DFT results

Within rVV10, a neutral I vacancy (site 2 of 5) in Ge3BrI5 (P3m1) (36-atom cell) is found to have a mean outward displacement of first-shell atoms from the defect site of -0.210 angstrom and a maximum host-atom displacement of 0.470 angstrom.
Within DFT-r2SCAN, a neutral phosphorus-on-gallium antisite (PGa) in zincblende gallium phosphide (32-atom cell) is found to have a mean outward displacement of first-shell atoms from the defect site of 0.061 angstrom and a maximum host-atom displacement of 0.061 angstrom.